Q: What does GGA-PBEsol give for monoclinic CaMg$_{5}$InGa (C2/c, monoclinic)?
A: The volume is 23.3 Å³ per atom.

Q: What does WC give for the (001) surface of Pd7Cu4In (P-1) (13.2 Å film)?
A: The work function is 4.93 eV.

Task: estimate the r2SCAN meta-GGA result for vanadium substituting for tin in rhombohedral Au$_{5}$Sn (R32, rhombohedral) (1-in-4 replacement).
Answer: spin polarisation near the Fermi level 22.56 %

Q: What does GGA-PBEsol give for Cs2CuAgO2 (Fmmm)?
A: The volume is 24.9 Å³ per atom.

Task: estimate the r²SCAN+SOC result for sodium substituting for tantalum (Na$_{Ta}$) in θ-tantalum mononitride (P-6m2, hexagonal) (1-in-18 replacement).
Answer: substitution energy 3.94 eV

Q: What does HSE06 hybrid DFT give for orthorhombic Mn$_{4}$Ir$_{2}$Rh$_{4}$Pt$_{2}$AlGa$_{3}$ (Fmm2, orthorhombic)?
A: The calculated band gap is 0.00 eV.

Task: estimate the GGA-PBEsol result for neutral manganese on the aluminum site (Mn$_{Al}$) in orthorhombic ScMnAl (Imma, orthorhombic) (36 atoms per supercell, pure elements as reference) (remark: doubtful: the cells may be in different spin or electronic states, so their differences needn't come from the stated change).
Answer: defect formation energy 0.00 eV

Q: What does r²SCAN+rVV10 give for a neutral Al vacancy (10-fold site) in CaFe4Al8 (I4/mmm) (26-atom cell)?
A: The density of states within about 0.4 eV of the Fermi level is 0.485 states/eV per atom, the spin polarisation near the Fermi level is -31.49 %, the net spin moment of the cell is 16.4 μB and the largest spin moment on one atom is 2.302 μB.

Task: estimate the GGA-PBEsol result for a (110)-oriented tetragonal Sc$_{2}$RuZn$_{2}$ surface (I4/mmm, tetragonal) (9.1 Å thin film).
Answer: density of states within about 0.2 eV of the Fermi level 0.633 states/eV per atom

Task: estimate the PET-OMat-S (machine-learned potential) result for Ga substituting for Be (site 1 of 2) in MgBe2Te3 (Cc) (1 in 12).
Answer: substitution energy 0.76 eV

Q: What does r2SCAN meta-GGA give for a (100)-oriented monoclinic Co$_{2}$Pt$_{2}$Ni$_{3}$ surface (C2/m, monoclinic) (4.0 Å thin film)?
A: The surface energy is 2.31 J/m².

Q: What does HSE12s give for a (010)-oriented monoclinic Zr$_{8}$N$_{2}$O surface (C2/m, monoclinic) (7.6 Å thin film) (remark: doubtful: it includes the strain energy of another functional's geometry)?
A: The surface energy is 2.22 J/m².

Q: What does DFT-LDA give for rock-salt SnSe (Fm-3m) (remark: doubtful: it includes the strain energy of another functional's geometry)?
A: The energy of formation is -0.43 eV per atom.
Measurements on SnSe (Pnma) find a formation enthalpy of -21.5 kcal/mol (298 K).

Task: estimate the HSEsol result for a sheet of Pd2Se3 (Cmcm) (1 layer).
Answer: calculated smallest direct gap 1.462 eV

Q: What does GGA-PBEsol give for tetragonal Sr$_{4}$Sb$_{2}$N (I4/mmm, tetragonal) (remark: without LO-TO splitting)?
A: The top optical phonon is 336 cm⁻¹.

Task: estimate the r2SCAN meta-GGA result for monoclinic Ba$_{2}$V$_{3}$O$_{9}$ (P2$_{1}$, monoclinic).
Answer: largest spin moment on one atom 0.769 μB

Q: What does PBEsol+SOC give for Rh substituting for Mo in 2H-MoSe2 (P63/mmc) (1 in 8) (remark: doubtful: the moment doesn't fit the electron count, so bands are partly filled on this k-mesh)?
A: The calculated gap between filled and empty levels is 0.000 eV.

Task: estimate the GGA-PBEsol result for a (010)-oriented monoclinic Hf$_{2}$CoSn surface (P2$_{1}$/m, monoclinic) (7.2 Å thin film).
Answer: work function 4.02 eV

Q: What does GGA-PBEsol give for MoCo2Ni (I-4m2)?
A: The elastic constant C12 is 229.0 GPa, the elastic constant C13 is 203.2 GPa, the elastic constant C33 is 403.9 GPa, the elastic constant C44 is 164.2 GPa, the largest spin moment on one atom is 0.712 μB and the Poisson's ratio (Hill average) is 0.296.

Task: estimate the r2SCAN meta-GGA result for gadolinium substituting for niobium (Gd$_{Nb}$) in cubic niobium(II) oxide (Pm-3m, cubic) (1-in-12 replacement) (remark: doubtful).
Answer: substitution energy -0.17 eV

Task: estimate the v2-sregTM result for monoclinic PdAuAg$_{4}$ (C2/m, monoclinic).
Answer: density of states within about 0.2 eV of the Fermi level 0.269 states/eV per atom

Q: What does HSE06 hybrid DFT give for a neutral vacancy on the iridium sublattice (V$_{Ir}$) (11-fold site) in hexagonal HfIr$_{6}$Si$_{4}$ (P-6m2, hexagonal) (33 atoms per supercell, pure elements as reference) (remark: doubtful: it includes the strain energy of another functional's geometry)?
A: The defect formation energy is 1.65 eV.

Q: What does HSE06 hybrid DFT give for nickel substituting for platinum (Ni$_{Pt}$) in cubic Ti$_{3}$Pt (Pm-3n, cubic) (1-in-8 replacement)?
A: The substitution energy is 2.39 eV.

Task: estimate the PET-OMat-S (machine-learned potential) result for hexagonal Ca$_{3}$NiIn$_{3}$Ge$_{2}$ (P-62m, hexagonal).
Answer: shear modulus (Hill average) 30.86 GPa, Young's modulus (Hill average) 76.82 GPa, elastic constant C11 88.43 GPa, elastic constant C12 22.26 GPa, elastic constant C13 40.26 GPa and elastic constant C33 68.83 GPa

Task: estimate the AM05 result for the (100) surface of Mg2LaInSi (I4mm) (4.4 Å film).
Answer: density of states within about 0.2 eV of the Fermi level 0.580 states/eV per atom

Q: What does GGA-PBEsol give for hexagonal IrB$_{3}$ (P6$_{3}$/mmc, hexagonal)?
A: The volume is 8.4 Å³ per atom.

Task: estimate the GGA-PBEsol result for monoclinic In$_{2}$ZrCl$_{6}$ (C2/m, monoclinic).
Answer: volume 27.5 Å³ per atom

Q: What does SOGGA11 give for neutral indium on the vanadium site (In$_{V}$) in tetragonal VNi$_{5}$In (P4/mmm, tetragonal) (28-atom simulation cell)?
A: The density of states within about 0.4 eV of the Fermi level is 0.656 states/eV per atom.

Task: estimate the HSE06 hybrid DFT result for rhombohedral Cs$_{4}$MgAsP (R3m, rhombohedral).
Answer: energy of formation -0.41 eV per atom

Task: estimate the BEEF-vdW result for a neutral vacancy on the strontium sublattice (V$_{Sr}$) in tetragonal SrIrSi (P4/nmm, tetragonal) (24 atoms per supercell, pure elements as reference).
Answer: defect formation energy 2.33 eV

Q: What does TASK give for a neutral vacancy on the oxygen sublattice (v$_{O}$) (3-fold site) in monoclinic VNbO$_{4}$ (C2/c, monoclinic) (24-atom simulation cell)?
A: The net spin moment of the cell is 8 μB and the largest spin moment on one atom is 2.375 μB.

Task: estimate the HSEsol result for a (001)-oriented slab of ZrNb$_{2}$Mo$_{2}$ (approximately 9 Å thick, indexed in the ordered unit cell, with Cr on the outermost Mo sites).
Answer: calculated band gap 0.00 eV